{"formula": "Tl₃Sm₂TmSe₆", "sg": "C2/m, monoclinic", "xc": "r²SCAN+rVV10", "nearest neighbours (Tm–Se) [Å]": 2.83, "nearest neighbours (Sm–Se) [Å]": 2.91, "nearest neighbours (Tl–Se) [Å]": 3.27}
{"formula": "CaCd₂ZnO₄", "sg": "P2/m, monoclinic", "xc": "DFT (r2SCAN)", "nearest neighbours (Zn–O) [Å]": 2.06, "nearest neighbours (Cd–O) [Å]": 2.28, "nearest neighbours (Ca–O) [Å]": 2.30}
{"formula": "CaNi₂PH", "sg": "Cmcm, orthorhombic", "xc": "DFT (r2SCAN)", "nearest neighbours (Ni–H) [Å]": 1.79, "nearest neighbours (Ni–P) [Å]": 2.25, "nearest neighbours (Ca–H) [Å]": 2.50}
{"formula": "KCd₂RhF₈", "sg": "P2/m, monoclinic", "xc": "DFT (r2SCAN)", "nearest neighbours (Rh–F) [Å]": 1.98, "nearest neighbours (Cd–F) [Å]": 2.20, "nearest neighbours (K–F) [Å]": 2.46}
{"formula": "C₇H₁₃CoN₆", "sg": "P2₁/m, monoclinic", "xc": "r²SCAN+rVV10", "nearest neighbours (N–H) [Å]": 1.02, "nearest neighbours (C–H) [Å]": 1.09, "nearest neighbours (C–N) [Å]": 1.16, "nearest neighbours (Co–C) [Å]": 1.85}
{"formula": "CsMnP₂S₇", "sg": "C2, monoclinic", "xc": "r²SCAN+rVV10", "nearest neighbours (P–S) [Å]": 2.00, "nearest neighbours (Mn–S) [Å]": 2.37, "nearest neighbours (Cs–S) [Å]": 3.48}
{"formula": "Na₂Al(CO₃)(PO₄)", "sg": "P2₁/m, monoclinic", "xc": "DFT (r2SCAN)", "nearest neighbours (C–O) [Å]": 1.24, "nearest neighbours (P–O) [Å]": 1.53, "nearest neighbours (Al–O) [Å]": 1.85, "nearest neighbours (Na–O) [Å]": 2.23}
{"formula": "HgCd2O3", "sg": "R-3m", "xc": "DFT (r2SCAN)", "nearest neighbours (Hg–O) [Å]": 1.98, "nearest neighbours (Cd–O) [Å]": 2.30}
{"formula": "Nb2MoFe", "sg": "P4/mmm", "xc": "DFT (r2SCAN)", "nearest neighbours (Nb–Fe) [Å]": 2.72, "nearest neighbours (Nb–Mo) [Å]": 2.75}
{"formula": "Nb2Co2AlSb", "sg": "I-42d", "xc": "DFT (r2SCAN)", "nearest neighbours (Nb–Co) [Å]": 2.46, "nearest neighbours (Co–Al) [Å]": 2.51, "nearest neighbours (Co–Sb) [Å]": 2.54}
{"formula": "C10H12Cu2N10O2", "sg": "P21/c", "xc": "r²SCAN+rVV10", "nearest neighbours (N–H) [Å]": 1.02, "nearest neighbours (C–H) [Å]": 1.09, "nearest neighbours (C–N) [Å]": 1.17, "nearest neighbours (C–O) [Å]": 1.27, "nearest neighbours (Cu–N) [Å]": 1.93}
{"formula": "Cs₁₁Tl₆Cl₂₉", "sg": "C2/m, monoclinic", "xc": "r²SCAN+rVV10", "nearest neighbours (Tl–Cl) [Å]": 2.48, "nearest neighbours (Cs–Cl) [Å]": 3.41}
{"formula": "GeOF₂", "sg": "C2/m, monoclinic", "xc": "r²SCAN+rVV10", "nearest neighbours (Ge–F) [Å]": 1.72, "nearest neighbours (Ge–O) [Å]": 1.74}
{"formula": "AgAl(SeO₄)₂", "sg": "P3̄, trigonal", "xc": "DFT (r2SCAN)", "nearest neighbours (Se–O) [Å]": 1.61, "nearest neighbours (Al–O) [Å]": 1.89, "nearest neighbours (Ag–O) [Å]": 2.84}
{"formula": "KIn₂NpCl₆", "sg": "R3, rhombohedral", "xc": "r²SCAN+rVV10", "nearest neighbours (Np–Cl) [Å]": 2.72, "nearest neighbours (In–Cl) [Å]": 2.99, "nearest neighbours (K–Cl) [Å]": 3.02}
{"formula": "Ca₁₂Zn₅In", "sg": "Immm, orthorhombic", "xc": "DFT (r2SCAN)", "nearest neighbours (Zn–Zn) [Å]": 2.56, "nearest neighbours (Ca–Zn) [Å]": 3.06, "nearest neighbours (Ca–In) [Å]": 3.42}